Simulation summary

amorphous multicomponent oxide with In, Ga and Zn cations in a mole ratio of 1:3:2, O atom (bonded to 1 Ga and 2 Zn; to 1 Ga and 3 Zn without the defect; 3.72 Å from the defect) at interstitial H (charge -1; as H on metal; nearest metals Ga at 1.6 Å, Zn at 2.3 Å, Zn at 2.4 Å, Ga at 2.7 Å and Zn at 3.1 Å)
functional: r2SCAN
remark: not checked against measurements; a learned potential made the glass; usually not the lowest form at this charge; without the cell's charged background, about 0.2 eV higher per unit of positive charge; with the core hole its sign may differ
initial-state oxygen 1s core-electron binding energy minus its mean value in the film without defects: -0.56 eV
initial-state contribution to the O 1s binding energy shift, referenced to the same atom with no defect present: -0.13 eV

monoclinic HfO2, (Cu_i + S_O) complex, charge -1, on the O site with 3 Hf at 2.04 to 2.14 Å, atom: Hf with 6 O at 2.13 to 2.36 Å, 1 S at 2.38 Å and 1 Cu at 2.65 Å, 2.2 Å from the defect
functional: HSE06 ΔSCF on r2SCAN geometries
remark: such values missed their lab check, which had only other elements; the frozen core may make Hf's shifts 10 to 20% too large
Hf 4f XPS chemical shift relative to the defect-free host: -1.54 eV

CH3CH2I* dissociation to CH3CHI* + H* on CO/Ir(111) with 7.8 CO species/nm², supercell area of 1.03 nm²
functional: harmonic transition-state theory on optB88-vdW//rev-vdW-DF2
remark: the same calculation in rev-vdW-DF2 missed its lab check on clean surfaces' barriers; the barrier may be too high, as the path starts above the reactants' lowest state; the layer rearranges into a higher form than its reference, and a lower one may exist
log10(reaction probability per collision from the gas) at 300 °C, site blocking by the layer ignored: -10.8

amorphous In-Ga-Zn oxide (In:Ga:Zn = 3:2:1), In atom (bonded to 5 O at 2.07 to 2.19 Å) (the lower in coupling of 2 such), defect-free, quenched sample 6
functional: HSE06 on r2SCAN geometries
remark: such values missed their lab check, which had only other elements; a learned potential made the glass
¹¹⁵In quadrupolar coupling constant C_Q: -94 MHz

the aqueous cleavage of the Si-O bond of Si(OSiH3)2(CH3)-OSiH3 (a cluster model of a low-k organosilicate) by water (helped by acetic acid), 3 further explicit waters, etchant at 1 mol/L, associative path
functional: ωB97M-V/SMD//B3LYP-D4
remark: this method missed its lab check
ΔG of the reactant complex vs. separated reactants (25 °C): 22.7 kJ mol⁻¹
ΔG(INT) vs. separated reactants (adduct, 25 °C): 74.2 kJ mol⁻¹
free energy of the second transition state (Si–O bond breaking and 2 hydrogen transfers) with respect to the isolated reactants at 25 °C: 97.0 kJ mol⁻¹
free energy of the product complex with respect to the isolated reactants at 25 °C: 30.2 kJ mol⁻¹

α-cristobalite SiO2(101) with 4.9 single silanols per nm², reaction O-AlMe(OiPr)* + NH2 → O-AlMe(OCMe2)* + NH3 (hydrogen abstraction by a radical; following O-H* + AlMe2(OiPr) → O-AlMe(OiPr)* + CH4; the grafted Al is bonded to one O and one OH of the surface), 1.63 nm² cell
functional: r2SCAN+rVV10
remark: the saddle may be that of another motion; charges from the smooth valence density
Bader charge on the reacting C atom in the transition state: 0.61 e
Bader charge on the reacting H atom in the transition state: -0.07 e
Bader charge on the reacting N atom in the transition state: -0.88 e

ZrSiO4 in I41/amd, Pd on Si's site
functional: HSE06
closest palladium–oxygen distance, charge state -2: 1.88 Å
Pd displacement from the ideal lattice site, charge state -2: 0.67 Å
closest palladium–oxygen distance, charge state -3: 1.95 Å
Pd displacement from the ideal lattice site, charge state -3: 0.85 Å
closest palladium–oxygen distance, charge state -4: 1.98 Å
Pd displacement from the ideal lattice site, charge state -4: 0.86 Å

substitutional Se on one S site with an adjacent S vacancy on the opposite side of free-standing monolayer 2H-MoS2
functional: r2SCAN+rVV10
remark: not checked against measurements
binding energy for neutral defects (energy cost of separating the pair): -0.08 eV

otherwise clean GaP(001)-2×4 with mixed dimers, reaction H2(g) + Cl* → H* + HCl(g) (exchange with a surface group; the molecule's H atom bonds to the surface group's Cl atom, and the rest of the molecule stays on the surface) at a surface Ga atom, a neighbouring P bears H, 2.36 nm² cell
functional: transition-state theory on rev-vdW-DF2//r2SCAN+rVV10
remark: not checked against measurements
log_10 r for barrier crossing from the gas phase (r in s⁻¹ per unoccupied site, p = 1 Torr, T = 400 °C): -5.1
log_10 r for barrier crossing from the gas phase (r in s⁻¹ per unoccupied site, p = 1 Torr, T = 550 °C): -3.5
log_10 r for barrier crossing from the gas phase (r in s⁻¹ per unoccupied site, p = 1 Torr, T = 700 °C): -2.5

wurtzite AlN in P6_3mc, #186, (Li_Al + Ge_Al) complex, charge +1, spin 1, about C1 symmetry, nucleus: Al with 4 N at 1.86 to 1.89 Å, 1.89 Å from the atom with the most spin
functional: DD-PBE0 on HSE06 geometries
remark: the ground state is unsure; the isotropic part lacks core polarization
isotropic component of the aluminum-27 hyperfine interaction: -13.7 MHz
axial part b of the aluminum-27 hyperfine interaction (A∥ = A_iso + 2b): 0.53 MHz

ZnO (wurtzite), Cd content 8.33% of cation sites, (0001) thin film, +3% epitaxial strain, one Zn44Cd4O48 SQS supercell, lowest unconstrained path found for ferroelectric switching of 48 f.u.
functional: r2SCAN+rVV10
V‡ per cation site: 24.60 Å3
c/a ratio in the transition-state geometry: 1.505
theoretical energy gap (at the transition state): 1.08 eV

gaseous InMe2(PH3), name: dimethyl(phosphine)indium
functional: binary-encounter-Bethe (BEB) theory on G0W0 levels//ωB97X-D3(BJ)
remark: not checked against measurements
incident electron energy at maximum ionization cross section: 66 eV

I atom transfer from adsorbed SiHI to the Si-terminated Mo5Si3(110) surface, leaving SiH*
functional: harmonic transition-state theory on rev-vdW-DF2
remark: this method missed its lab check on barriers
log10 k_fwd (s⁻¹) at 200 °C: 9.6
log10 k_fwd (s⁻¹) at 300 °C: 10.1
log10 k_fwd (s⁻¹) at 400 °C: 10.4
log₁₀(k_−1/s⁻¹), reverse step, per site with θ = 1 for each reacting adsorbate, T = 300 °C: 4.4

β-Ga2O3 in C2/m, Fe on Ga's site, charge -1, spin 2, on the Ga site with 6 O at a mean 2.00 Å, about Cs symmetry, nucleus: O with 2 Ga at 1.81 Å and 1 Fe at 2.01 Å, 2.01 Å from the atom with the most spin
functional: HSE06
a_iso(¹⁷O): -13.4 MHz
anisotropic ¹⁷O hyperfine coupling constant b (A∥ = a + 2b): -1.19 MHz
e²qQ/h for ¹⁷O: 5.90 MHz
asymmetry parameter η: 0.44
∫(ρ↑ − ρ↓) dV over the atom's Voronoi cell: 0.058 electrons
site-projected net spin of s character (PAW sphere): 0.006 electrons

the reactant complex of the gas-phase oxidative addition Ir(hfac)(CO) + CH3OH → IrH(CH3O)(hfac)(CO), singlet; hfac: hexafluoroacetylacetonate
functional: PBE0-D3(BJ)//ωB97X-D3(BJ)
remark: not checked against measurements
H − H(separated reactants) at 298 K: -151.0 kJ mol⁻¹

Mo grain-boundary diffusion in the (11-21)[1-100] symmetric tilt GB of HCP Ru
functional: RPBE
remark: the same calculation in r2SCAN missed its lab check
relative energy of substitutional Mo, referenced to the most stable Mo state there: 0.00 eV
energy of the Mo–vacancy complex on Ru sites above the most stable Mo configuration there: 1.67 eV